| Crystal | Space group | Case | Functional | Remark | Result |
|---|---|---|---|---|---|
| HfZrO4 | Pc | Al on Hf's site next to Si on Hf's site, polar orthorhombic phase, Hf and Zr in alternate (001) planes, charge 0, spin 1/2, about C1 symmetry, nucleus: Hf with 7 O at 2.05 to 2.37 Å, 3.6 Å from the atom with the most spin | DD-PBE0 on HSE06 geometries | a lower, rearranged state exists; the isotropic part lacks core polarization | Hf-177 isotropic HFCC -7.22 MHz; ¹⁷⁷Hf anisotropic hyperfine parameter b (A∥ = a + 2b) 0.74 MHz |
| TiSi2 | Cmcm | free-standing 1.23 nm diameter [001] nanowire, 30 atoms per repeat, as Ti10Si20, 300 K, current along the wire | RPBE on rescaled r2SCAN geometries | not checked against measurements | ballistic-limit conductance (chemical potential shift Δμ = -0.2 eV) 4.48 G₀; ballistic-limit conductance (chemical potential shift Δμ = -0.1 eV) 4.26 G₀; ballistic-limit conductance (chemical potential shift Δμ = +0.1 eV) 6.81 G₀; ballistic-limit conductance (chemical potential shift Δμ = +0.2 eV) 6.16 G₀ |
| amorphous mixed oxide of indium, gallium and zinc in the atomic proportions 5:1:6 | - | O atom (bonded to 2 In and 1 Zn; to 2 In and 2 Zn without the defect; 2.78 Å from the defect) at interstitial H (charge -1; as a hydroxyl; nearest metals Ga at 2.4 Å, In at 2.5 Å, Ga at 2.5 Å, Zn at 2.6 Å and Zn at 2.6 Å) | HSE06 on r2SCAN geometries | such values missed their lab check; a learned potential made the glass; it may ionize in a larger cell; metals trap two of the electrons, and in HSE06 such forms are almost never as stable as charge +1; includes a lasting rearrangement of the glass | C_Q(¹⁷O) 5.10 MHz |
| ordered inverse spinel zinc orthostannate | P4122 | interstitial Au atom (Au_{i}) | DD-RSH-CAM | a lower state may be missing; the guest may have taken a host atom's site; spin-orbit coupling matters here, and is left out; less sure for a partly filled d or f shell; an unsure finite-size correction; the carriers may be the host's own; a charge may not be stable; the host's gap may be too wide; this method missed its lab check | charge-state transition level (+4/+5) referenced to the VBM 1.09 eV; charge-state transition level (+4/+5) under the CBM 3.69 eV |
| the aqueous cleavage of the Si-O bond of SiF3-OSi(OH)3 (a cluster model of SiO2) by water | - | 6 further explicit waters, in pure water, associative path | ωB97M-V/C-PCM//B3LYP-D4 | this method missed its lab check; in ωB97M-V/SMD it lies below a neighboring minimum, so is no barrier from that side | Gibbs free energy change from the isolated reactants to the second transition state (hydrogen transfer) at 25 °C 2.0 kJ mol⁻¹ |
| hydroxylated (0001) face of La2O3 in the hexagonal phase with an areal density of 10.0 OH per nm² | - | band of the bend of OH bonded to two La and Mo (mixed with the Mo-O stretch of O bonded to La and Mo; the higher in wavenumber of 2 such; one mode per cell) at the reacting site after the step O-H* + MoO2Cl2 → O-MoO2Cl* + HCl, in-plane cell area of 1.2 nm² | rev-vdW-DF2 | such values missed their lab check in r2SCAN+rVV10; one of several forms of this termination; the product may have lower forms | harmonic vibrational wavenumber ν̃ 847 cm⁻¹ |
| AlN(0001) with 3/4 ML of F (1 ML = one per top-layer Al atom) | - | C atom (bonded to 3 H and N; C-N 1.49 Å; one of 2 alike) of intact adsorbed Hf(NMe2)4, at a coverage of 1.00/nm² | PBEsol ΔSCF on r2SCAN+rVV10 geometries | its lab check passed, but had no case like this; the slab has an unscreened polarization field; partly dissociated, with a bond stretched by over 18%; the slab's own field lowers the top's lines by roughly 0.55 eV against the substrate's; a bond of the surface opens | C 1s core ionization energy (relative to the vacuum level of the surface with no adsorbate, calibrated using one experimental peak) 291.37 eV |
| H2* + I* → HI* + H* step on Al/Sc-terminated Al3Sc(111) bearing an I precoverage of 6.0 atoms per nm² | - | in-plane cell area 1.16 nm² | harmonic transition-state theory on optB88-vdW//rev-vdW-DF2 | the same calculation in rev-vdW-DF2 missed its lab check on clean surfaces' barriers; the barrier may be too high, as the path starts above the reactants' lowest state | base-10 logarithm of the per-site forward rate constant in s⁻¹ at 200 °C and unit coverages -1.7; base-10 logarithm of the per-site forward rate constant in s⁻¹ at 300 °C and unit coverages 0.2; base-10 logarithm of the per-site forward rate constant in s⁻¹ at 400 °C and unit coverages 1.5; log10 of the site-normalized backward rate constant in s⁻¹ at unit coverages, 300 °C 7.5 |
| solid HgI2 | - | layered structure, space group P42/nmc, 8 formula units per primitive cell | r2SCAN-D4//rev-vdW-DF2 | the same calculation in rev-vdW-DF2 missed its lab check on differences between like compounds; melting and decomposition are ignored | log10(p_vap/Pa) at 25 °C -0.1; log10(p_vap/Pa) at 100 °C 2.5; log10(p_vap/Pa) at 150 °C 3.7; log10(p_vap/Pa) at 200 °C 4.7; solid–vapour equilibrium temperature at 1 Torr 360 K |
| zinc-blende InP | F-43m | vacancy of P next to interstitial H, charge +1, spin 1/2, about Cs symmetry, nucleus: In with 4 P at 2.56 to 2.57 Å, 4.26 Å from the atom with the most spin | PBEsol on HSE06 geometries | this charge is never the stable one; the isotropic part lacks core polarization | indium-115 isotropic HFC constant 131 MHz; b(¹¹⁵In) (A∥ = a + 2b) 5.44 MHz |
| elementary step CH_ads → C_ads + H_ads at the Al-terminated NiAl(100) surface | - | - | r2SCAN+rVV10//rev-vdW-DF2 | the same calculation in rev-vdW-DF2 missed its lab check | forward barrier Ea,fwd, referenced to the adsorbed reactant 1.47 eV |
| Cl substituting for Cu at the Σ5 (210)[001] symmetric tilt grain boundary in fcc Cu | - | one Cl atom per 0.14 nm² of boundary, pulled along its normal at 0 K with the lateral lattice held, 30-site bicrystal 3.6 Å across at its narrowest with boundaries 12 Å apart, strain counted from the clean bicrystal's length, tension positive | DFT (PBEsol) | not fully relaxed | normal stress at 34.5% elongation 8.6 GPa; normal stress at 36% elongation 10.2 GPa |
| argutite (germania) | - | Fe-for-Ge substitution (Fe_{Ge}), charge 0, spin 1, about D2h symmetry, nucleus: O with 3 Ge at 1.87 to 1.91 Å, 3.45 Å from the atom with the most spin, mean of 4 alike | r2SCAN on HSE06 geometries | - | nuclear quadrupole coupling constant of ¹⁷O 7.77 MHz; local spin population from Voronoi analysis 0.002 electrons |
| non-crystalline InGaZnO4 formed by cooling at 270 kelvin per picosecond | - | In atom (bonded to 5 O; 3.63 Å from the defect) at an O vacancy with one H 2.3 Å away (charge -1; as H on metal; the missing O was bonded to 2 In and 2 Zn; the metals nearest to the vacant site are Zn at 1.6 Å, In at 1.8 Å, Zn at 1.9 Å, In at 2.3 Å and Ga at 3.4 Å) | LAK on r2SCAN geometries | such values missed their lab check, which had only other elements; a learned potential made the glass; it may ionize in a larger cell; metals trap two of the electrons, and in HSE06 such forms are almost never as stable as charge +1 | ¹¹⁵In quadrupolar coupling constant C_Q -231 MHz |
| the gas-phase dissociative ionization e⁻ + NbF5(thf) → NbF5⁺ + THF + 2 e⁻ | - | thf: tetrahydrofuran | r2SCAN-D4//ωB97X-D3(BJ) | not checked against measurements | thermochemical onset at 0 K 14.34 eV |
| amorphous mixed oxide of indium, gallium and zinc in the atomic proportions 1:1:2 | - | O atom (bonded to 1 In and 2 Zn; 3.62 Å from the defect) at an O vacancy with one H 3.1 Å away (charge -1; as H on metal; the missing O was bonded to 1 In, 1 Ga and 2 Zn; the metals nearest to the vacant site are In at 1.7 Å, In at 2.1 Å, Zn at 2.2 Å, Ga at 2.7 Å and Zn at 3.2 Å) | r2SCAN meta-GGA | such values missed their lab check; a learned potential made the glass; metals trap two of the electrons, and in HSE06 such forms are almost never as stable as charge +1; includes a lasting rearrangement of the glass | C_Q(¹⁷O) 4.86 MHz; electric field gradient asymmetry parameter 0.34 |
| Al(CH3)2Cl adsorbed on Al-terminated θ-CuAl2(001) precovered with 2.2 Me-amd per nm² | - | 1.83 nm² cell, Me-amd: N,N'-dimethylacetamidinate | rev-vdW-DF2 | the layer rearranges into a lower form than its reference | net atoms-in-molecules (AIM) charge of the adsorbate -0.54 e; work function change upon adsorption, ΔΦ 0.31 eV; ω_max of the adsorbate (harmonic) 3021 cm⁻¹ |
| sigma-9 (114)[1-10] symmetric tilt grain boundary in bcc Mo containing Pb | - | area per solute atom of 0.84 nm² | r2SCAN meta-GGA | this method missed its lab check | segregation energy at the preferred site with respect to the substitutional position in bulk Mo (negative = exothermic) -1.90 eV |
| α-cristobalite SiO2(101) with 4.9 single silanols per nm² | - | Cl atom (in Cl2H2O2W; bonded to W; accepting an H bond from O) of the adsorbed product of the step O-WCl3(OH)* + H2O → O-WCl2(OH)2* + HCl (earlier: WCl5 binds at O-H and loses Cl as HCl, then H2O replaces the grafted group's Cl with OH, releasing HCl), coverage 0.61 per nm² | PBEsol ΔSCF on r2SCAN+rVV10 geometries | its lab check passed, but had no case like this; the product may have lower forms | Cl 2p3/2 core ionization energy (relative to the vacuum level of the surface with no adsorbate, calibrated using one experimental peak) 204.25 eV |
| bare Rh(111) | - | band of the symmetric C-H stretch of CH3 bonded to O (one mode per cell) at the reacting site before the step OMe* + H* → MeOH (earlier: MeOH dissociates at a bond to H), 1.0 nm² cell | DFT (PBEsol) | not checked against measurements | absolute IR intensity A per cell (E-field perpendicular to the surface) 17 km/mol |
| an As dangling bond (backed by one As, one Ga and one In) with added Cl near the interface of Al2O3 on As-terminated In0.5Ga0.5As(001) | - | 1.3 Å into the In0.5Ga0.5As from interface 2, the lower As-terminated (001) face of In0.5Ga0.5As against Al2O3 | r2SCAN meta-GGA | one site in one model; one charge is only metastable; a lower structure may be missing; the passivant also bonds to other atoms; the passivant doesn't stay bonded at the defect; the defect moves or rebonds away from this site; a nearby site is lower; a lower state of another sort isn't counted; the same calculation in HSE06 missed its lab check | 0/-1 CTL relative to the In0.5Ga0.5As VBM -0.12 eV |
| aqueous oxidation of the Si-Ge bond of Si(OH)2-Ge on an edge of a ten-atom cage cut from silicon and capped with H, as on a (100) face, with Si elsewhere (a cluster model of SiGe) by HO2⁻ | - | 3 more waters included explicitly, 1 mol dm⁻³ etchant, oxidation proceeds stepwise | ωB97M-V/SMD//B3LYP-D4 | this method missed its lab check | electronic energy change on forming the reactant complex from the isolated reactants -91.0 kJ mol⁻¹; electronic energy of the first transition state (Si-O bond formation) relative to the separated reactants -50.0 kJ mol⁻¹; electronic energy ΔE of the addition intermediate referenced to the free reactants -86.0 kJ mol⁻¹; SCF energy of TS2 relative to the separated reactants, Ge-O bond making, Si-Ge and O-O bond rupture with H transfer -60.4 kJ mol⁻¹; electronic energy of the post-reaction complex with respect to the separated reactants -528.6 kJ mol⁻¹ |
| gaseous nPrOH | - | name: 1-propanol | binary-encounter-Bethe (BEB) theory on G0W0 levels//ωB97X-D3(BJ) | not checked against measurements | σ_ion (total, electron impact, 100 eV) 10.6 Å²; σ_ion (total, electron impact, 200 eV) 8.55 Å²; σ_ion (total, electron impact, 500 eV) 5.07 Å²; σ_ion (total, electron impact, 1000 eV) 3.09 Å² |
| wurtzite ZnO | P63mc | Pd on Zn's site, in its lowest form at each charge | HSEsol | not checked against measurements | relaxation volume in charge state +1 with the Fermi level at the valence band maximum 6.6 Å3; trace of the relaxation volume tensor for q = +1, EF at the CBM 8.9 Å3; dE_f/dε_∥ ((001) biaxial strain, tension positive, charge state +1, EF = E_VBM) -84 meV/%; rate of change of formation energy with axial tensile strain, stress applied along [100] only, charge +1, electron chemical potential at the valence band maximum -23 meV/% |
| 3C-gallium(III) phosphide | - | Cr-for-Ga substitution (Cr_{Ga}), charge -2, spin 5/2, about Td symmetry, nucleus: Cr with 4 P at 2.40 Å, part of the defect and with the most spin | r2SCAN on HSE06 geometries | - | local spin population from Voronoi analysis 4.093 electrons |
| the reaction 7 AlH3(N(CH3)3)(g) + 4 Ti(CH3)Cl3(g) → Al3Ti(s) + 3 TiCl4(g) + 4 AlH2(CH3)(g) + 7 N(CH3)3(g) + 13/2 H2(g) | - | - | ωB97M-V with measured sublimation enthalpies and rev-vdW-DF2's formation energy of the solid | this method missed its lab check | ΔrH(298 K) 2.52 eV |
| H2/H-covered γ-TiAl(110) (Al-terminated, 8.8 H/nm²) | - | in-plane cell area 1.37 nm² | rev-vdW-DF2 | this method missed its lab check on clean surfaces | adsorption energy, with more negative values meaning stronger binding -0.05 eV; adsorption energy relative to that on the clean surface (positive = destabilized) 0.00 eV |
| zircon-type hafnium orthosilicate | - | Bi-for-Hf substitution (Bi_{Hf}), charge 0, spin 1/2, about D2d symmetry, nucleus: O with 1 Si at 1.63 Å, 1 Hf at 2.20 Å and 1 Bi at 2.21 Å, 2.21 Å from the atom with the most spin, mean of 4 alike | r2SCAN on HSE06 geometries | in a test radical the isotropic part was over 25% off the all-electron value | isotropic part of the ¹⁷O hyperfine tensor -63.7 MHz; ¹⁷O anisotropic hfi parameter (A∥ − a)/2 -16.4 MHz |
| Ti2AlN | P63/mmc | O bound to the Al vacancy, O coordinated by 3 Ti, vacancy formation energy included, O from H2O releasing H2, removed Al referenced to elemental Al | r2SCAN+rVV10 on rescaled r2SCAN geometries | not checked against measurements | solution energy without ZPE correction 1.28 eV; dissolution energy with r2SCAN zero-point correction 1.06 eV |
| amorphous gallium-zinc oxide (2:1 Ga:Zn) | - | Zn atom (bonded to 4 O; 3.36 Å from the defect) at interstitial H (charge -1; as H on metal; nearest metals Ga at 1.6 Å, Zn at 1.8 Å, Ga at 3.0 Å, Ga at 3.1 Å and Ga at 3.2 Å) | r2SCAN meta-GGA | such values missed their lab check; a learned potential made the glass; usually not the lowest form at this charge; includes a lasting rearrangement of the glass | ⁶⁷Zn quadrupole coupling constant (C_Q) 19.3 MHz; electric field gradient asymmetry parameter 0.39 |
| the gas-phase protolysis Ti(NH2)2I2 + NH3 → Ti(NH2)3I + HI | - | - | PW6B95-D3(BJ)//ωB97X-D3(BJ) | the same calculation in ωB97M-V missed its lab check on activation energies; the saddle lies below the separated products | enthalpic barrier at 298 K from infinitely separated reactants along the singlet reaction path 51.5 kJ mol⁻¹ |
| the reaction CH3CH2I* → CH2CH2I* + H* on Ir(111) precovered with 1.9 (MeCp) per nm² | - | 1.61 nm² cell | harmonic transition-state theory on r2SCAN+rVV10//rev-vdW-DF2 | the same calculation in rev-vdW-DF2 missed its lab check on clean surfaces' barriers; further bonds break past the saddle | log10 of the forward rate constant in s⁻¹ at 200 °C 9.8; log10 of the forward rate constant in s⁻¹ at 300 °C 10.3; log10 of the forward rate constant in s⁻¹ at 400 °C 10.7; log10 of the site-normalized backward rate constant in s⁻¹ at unit coverages, 300 °C 9.0 |